{"compound": "KCdP3O9", "space_group": "P-6c2", "method": "r2SCAN shifted to the HSE06 gap", "onset of direct absorption at 1 per μm [eV]": 7.34, "calculated onset above band gap [eV]": 1.07, "onset of direct absorption at 10 per μm [eV]": 8.15, "direct absorption at 589 nm [per μm]": 0.00, "efficiency of an ideal solar cell 0.5 μm thick by direct absorption [%]": 0.0}
{"compound": "Ba3Sb2O6", "space_group": "P-1", "method": "r2SCAN shifted to the HSE06 gap", "onset of direct absorption at 1 per μm [eV]": 3.81, "calculated onset above band gap [eV]": 0.03, "onset of direct absorption at 10 per μm [eV]": 4.43, "direct absorption at 589 nm [per μm]": 0.00, "efficiency of an ideal solar cell 0.5 μm thick by direct absorption [%]": 0.2}
{"compound": "KNiPuF6", "space_group": "P312", "method": "r2SCAN+U shifted to the HSE06 gap", "onset of direct absorption at 1 per μm [eV]": 4.61, "calculated onset above band gap [eV]": 0.79, "onset of direct absorption at 10 per μm [eV]": 6.83, "direct absorption at 589 nm [per μm]": 0.00, "efficiency of an ideal solar cell 0.5 μm thick by direct absorption [%]": 0.0}
{"compound": "Ca5Ta4O15", "space_group": "P-3c1", "method": "r2SCAN shifted to the HSE06 gap", "onset of direct absorption at 1 per μm [eV]": 5.38, "calculated onset above band gap [eV]": 0.12, "onset of direct absorption at 10 per μm [eV]": 5.61, "direct absorption at 589 nm [per μm]": 0.00, "efficiency of an ideal solar cell 0.5 μm thick by direct absorption [%]": 0.0}
{"compound": "Mg2ZnTeO6", "space_group": "R3", "method": "r2SCAN shifted to the HSE06 gap", "onset of direct absorption at 1 per μm [eV]": 4.59, "calculated onset above band gap [eV]": 0.42, "onset of direct absorption at 10 per μm [eV]": 5.24, "direct absorption at 589 nm [per μm]": 0.00, "efficiency of an ideal solar cell 0.5 μm thick by direct absorption [%]": 0.0}
{"compound": "Cs2KNiF6", "space_group": "I4/mmm", "method": "r2SCAN+U shifted to the HSE06 gap", "onset of direct absorption at 1 per μm [eV]": 3.08, "calculated onset above band gap [eV]": 0.13, "onset of direct absorption at 10 per μm [eV]": 4.61, "direct absorption at 589 nm [per μm]": 0.00, "efficiency of an ideal solar cell 0.5 μm thick by direct absorption [%]": 1.2}
{"compound": "Na4SiS4", "space_group": "P-42_1c", "method": "r2SCAN shifted to the HSE06 gap", "onset of direct absorption at 1 per μm [eV]": 4.55, "calculated onset above band gap [eV]": 0.63, "onset of direct absorption at 10 per μm [eV]": 4.96, "direct absorption at 589 nm [per μm]": 0.00, "efficiency of an ideal solar cell 0.5 μm thick by direct absorption [%]": 0.0}
{"compound": "CsCeZn2Br8", "space_group": "R-3", "method": "r2SCAN+U shifted to the HSE06 gap", "onset of direct absorption at 1 per μm [eV]": 4.61, "calculated onset above band gap [eV]": 0.40, "onset of direct absorption at 10 per μm [eV]": 6.17, "direct absorption at 589 nm [per μm]": 0.00, "efficiency of an ideal solar cell 0.5 μm thick by direct absorption [%]": 0.0}